Within MS2, LaB8 in P6/mmm, no. 191 is found to have a density of states within about 0.4 eV of the Fermi level of 0.410 states/eV per atom. Within GGA-PBEsol, Fe4Cu2AlGa5 in I4/mmm, no. 139 is found to have a density of states within about 0.4 eV of the Fermi level of 0.847 states/eV per atom, a spin polarisation near the Fermi level of -33.95 %, a largest spin moment on one atom of 0.446 μB and an energy of mixing from Fe2CuAl3 and Fe2CuGa3 in the P4/mmm structure of -1.105 meV/atom. The neutral Ca_Zr defect in CaY2ZrAs4 in P2/m, no. 10 (32 atoms per supercell) was studied in DFT-LDA, where its density of states within about 0.4 eV of the Fermi level equals 0.286 states/eV per atom. Pt substituting for Ni (12-fold site) in Ni4GeSi in P4mm (1 in 16) was studied in r²SCAN, where its density of states within about 0.4 eV of the Fermi level equals 0.295 states/eV per atom. Within r2SCAN+rVV10, the Ag_In defect in ZrRhNiIn in F-43m, no. 216 (site fraction 1/8) is found to have a density of states within about 0.4 eV of the Fermi level of 0.726 states/eV per atom. The Zr_Ta defect (13-fold site) in Ta3Mn in P4/mmm, no. 123 (site fraction 1/24) was studied in r²SCAN, where its density of states within about 0.4 eV of the Fermi level equals 0.691 states/eV per atom. A neutral In-on-Rh antisite in La3Rh2In3 in P31m (24-atom cell) was studied in GGA-PBEsol, where its density of states within about 0.4 eV of the Fermi level equals 0.700 states/eV per atom. Within HISS, the Ge_In defect in Mg2AuIn in P4/mmm, no. 123 (site fraction 1/8) is found to have a density of states within about 0.4 eV of the Fermi level of 0.274 states/eV per atom. Zr substituting for Ba in BaTa4O6 in P4/mmm (1 in 4) was studied in GAM (remark: doubtful: a missing or small moment may come from starting with too little spin, or none), where its density of states within about 0.4 eV of the Fermi level equals 0.283 states/eV per atom. Within HSE, the Cr_Mo defect (next to 3 S and 3 Se) in TaMoS3Se in P1, no. 1 (site fraction 1/4) (remark: doubtful: the cells may be in different spin or electronic states, so their differences needn't come from the stated change) is found to have a density of states within about 0.4 eV of the Fermi level of 0.162 states/eV per atom, a spin polarisation near the Fermi level of -15.41 % and a net spin moment of the cell of 1.966 μB. The Ga_Sn defect in Zr6AuSn in Pm-3, no. 200 (site fraction 1/4) was studied in r²SCAN, where its density of states within about 0.4 eV of the Fermi level equals 0.811 states/eV per atom. The Lu_Y defect in YRhAu2 in P4/mmm, no. 123 (site fraction 1/8) was studied in r2SCAN+SOC, where its density of states within about 0.4 eV of the Fermi level equals 0.165 states/eV per atom. Within GGA-PBEsol, the Zn_Pd defect (site 3 of 4) in Cr2MnPd9 in P4/mmm, no. 123 (site fraction 1/36) is found to have a density of states within about 0.4 eV of the Fermi level of 1.130 states/eV per atom, a spin polarisation near the Fermi level of 47.01 % and a largest spin moment on one atom of 3.897 μB. Within HSE, a neutral Ti-on-Mo antisite in TiMoAlN in P-3m1 (32-atom cell) is found to have a density of states within about 0.4 eV of the Fermi level of 0.398 states/eV per atom. Within r²SCAN, the neutral Ge_C defect (next to 1 C) in GeSi8C3 in Pmm2, no. 25 (24 atoms per supercell) is found to have a density of states within about 0.4 eV of the Fermi level of 0.072 states/eV per atom. Within HSE, Bi substituting for Sn (9-fold site) in Y3NiSn5 in P31m (1 in 15) is found to have a density of states within about 0.4 eV of the Fermi level of 0.469 states/eV per atom. The As_Se defect (site 4 of 4) in NbMoS2Se2 in Pm, no. 6 (site fraction 1/8) was studied in r²SCAN, where its density of states within about 0.4 eV of the Fermi level equals 0.376 states/eV per atom. Within HISS, the neutral v_Cu defect (next to 1 Au, 1 Cu and 6 Sn) in CoAu2Cu3Sn6 in P3m1, no. 156 (36 atoms per supercell) is found to have a density of states within about 0.4 eV of the Fermi level of 0.332 states/eV per atom. Within GGA-PBEsol, the Ag_Si defect in ThSi2-type YSi2 (dopant: Ag, 25%) is found to have a density of states within about 0.4 eV of the Fermi level of 0.356 states/eV per atom. Within r²SCAN, the Ga_Ge defect in Ti2MoGe2Si4 in C222, no. 21 (site fraction 1/8) is found to have a density of states within about 0.4 eV of the Fermi level of 0.306 states/eV per atom. The Cl_N defect (site 1 of 5) in TaW3MoN5 in P3m1, no. 156 (site fraction 1/20) was studied in GGA-PBEsol, where its density of states within about 0.4 eV of the Fermi level equals 0.453 states/eV per atom. Ca2Pd3Pt3Al4 in Cmmm, no. 65 was studied in HSE (remark: doubtful), where its density of states within about 0.4 eV of the Fermi level equals 0.204 states/eV per atom. The Te_P defect (site 2 of 3) in La2Pd3AuP4 in C222, no. 21 (site fraction 1/12) was studied in GGA-PBEsol, where its density of states within about 0.4 eV of the Fermi level equals 0.371 states/eV per atom. Within r²SCAN, ScIn3Zn2N2 in Amm2, no. 38 is found to have a density of states within about 0.4 eV of the Fermi level of 0.284 states/eV per atom.